Computed values

r2SCAN+SOC predicts that AgGeSeS2 (#12) has a calculated E_gap of 0.00 eV. HSE06 predicts that NaPS2 (#15) has a calculated Eg^dir of 2.222 eV.